Simulation summary

Calculations on an O atom (bonded to 1 H at 0.98 Å, 1 Ga at 1.99 Å and 1 In at 2.18 Å; bonded to the added H; 5.4 Å into the amorphous InGaZn4O7 from the interface) at Si on Zn's site with added H (charge +3; 3.7 Å into the amorphous InGaZn4O7 from the interface) in a stack of non-crystalline HfO2 layer over a non-crystalline InGaZn4O7 underlayer with HSE06 ΔSCF (remark: atoms' shifts narrowly missed their lab check; one small model of the interface; includes a wider rearrangement of the stack) yield an O 1s core-level shift with respect to the mean binding energy in the interior of a-InGaZn4O7 without the defect of 2.16 eV.
Calculations on an O atom (in C5HF6O2; bonded to C, and to In of the surface; one of 2 alike) of reacted hexafluoroacetylacetone (enol) (split into C5HF6O2 (on In) and H (on O)) on fluorinated bixbyite In2O3(111) with a bridging fluorine density of 3.4 × 10¹⁴ cm⁻² (coverage 0.56 per nm²) with PBEsol ΔSCF on r2SCAN+rVV10 geometries (remark: not checked against measurements; other products may be lower) yield a core-level O 1s binding-energy shift relative to O bonded to C in gaseous Hhfac of -1.29 eV.